First-principles data

Hf4Mg4Sc8As15Te (P4mm); r²SCAN; modulus of rigidity (G) 59 GPa; modulus of elasticity 145 GPa
W8Cu7KO32 (C2); r²SCAN+U; modulus of rigidity (G) 38 GPa; modulus of elasticity 104 GPa
Hf2N2Te (P2_1/m); r²SCAN; modulus of rigidity (G) 32 GPa; modulus of elasticity 86 GPa
Al2Ni2NaGe2SbO12 (R3); r²SCAN+U; modulus of rigidity (G) 112 GPa; modulus of elasticity 285 GPa
NaSiBO4 (I-4); r²SCAN+rVV10; modulus of rigidity (G) 60 GPa; modulus of elasticity 152 GPa
CrTi4N5 (I4/mmm); r²SCAN; modulus of rigidity (G) 197 GPa; modulus of elasticity 481 GPa
AlAu3ReSi (P4/nmm); r²SCAN; modulus of rigidity (G) 66 GPa; modulus of elasticity 176 GPa
Nb2Hf3La2N7 (Pm); r²SCAN; modulus of rigidity (G) 137 GPa; modulus of elasticity 341 GPa
Zn3Cu2Ni2 (I4/mmm); r²SCAN; modulus of rigidity (G) 59 GPa; modulus of elasticity 157 GPa
AlCu5NiKAs2 (R3m); r²SCAN; modulus of rigidity (G) 28 GPa; modulus of elasticity 76 GPa
Nb6K2P3S6 (Pmc2_1); r²SCAN; modulus of rigidity (G) 43 GPa; modulus of elasticity 109 GPa
Mn3GeC (Pm-3m); r²SCAN; modulus of rigidity (G) 62 GPa; modulus of elasticity 154 GPa
ordered Hg0.25Cd0.75Te (I-42m); r²SCAN+rVV10; modulus of rigidity (G) 14 GPa; modulus of elasticity 37 GPa
SnRu3Zr4La (P4/nmm); PBEsol; modulus of rigidity (G) 46 GPa; modulus of elasticity 121 GPa
LiAsTeO6 (R3); r²SCAN; modulus of rigidity (G) 25 GPa; modulus of elasticity 68 GPa
Pb2HfO6 (Pbcn); r²SCAN+rVV10; modulus of rigidity (G) 59 GPa; modulus of elasticity 157 GPa
CuPdRu (R-3m); r²SCAN; modulus of rigidity (G) 90 GPa; modulus of elasticity 237 GPa
Ni6IrZn3Al2 (P1); r²SCAN; modulus of rigidity (G) 80 GPa; modulus of elasticity 210 GPa
InFeCu2Se4 (I-42m); r²SCAN+rVV10; modulus of rigidity (G) 22 GPa; modulus of elasticity 59 GPa
MgNbAl2 (P4/mmm); PBEsol; modulus of rigidity (G) 75 GPa; modulus of elasticity 183 GPa
Al2MgCaLi2N4 (P-1); r²SCAN; modulus of rigidity (G) 76 GPa; modulus of elasticity 187 GPa
ScAuS2 (R-3m); r²SCAN+rVV10; modulus of rigidity (G) 17.1 GPa; modulus of elasticity 47.6 GPa
Ti2Co2SnTe (I-42d); r²SCAN; modulus of rigidity (G) 80 GPa; modulus of elasticity 204 GPa
Sb4Te (P-3m1); r²SCAN+D4; modulus of rigidity (G) 24 GPa; modulus of elasticity 58 GPa
Al2Ba3As4 (Pnma); r²SCAN+rVV10; modulus of rigidity (G) 25 GPa; modulus of elasticity 62 GPa
SnNi5O8 (Cmmm); r²SCAN+U; modulus of rigidity (G) 81 GPa; modulus of elasticity 205 GPa
Mo3TlSe3 (P6_3/m); r²SCAN; modulus of rigidity (G) 21 GPa; modulus of elasticity 53 GPa
SiTe (P21/c); r²SCAN+rVV10; modulus of rigidity (G) 16 GPa; modulus of elasticity 39 GPa
Ni4ZnGa3Pb (P4/nmm); PBEsol; modulus of rigidity (G) 38 GPa; modulus of elasticity 102 GPa
WTi4Si5As5 (P4/n); r²SCAN; modulus of rigidity (G) 107 GPa; modulus of elasticity 257 GPa
Li2CdTiTe4 (I-42m); r²SCAN+rVV10; modulus of rigidity (G) 8 GPa; modulus of elasticity 21 GPa
Ta7HfCu8O24 (P2); r²SCAN; modulus of rigidity (G) 31 GPa; modulus of elasticity 81 GPa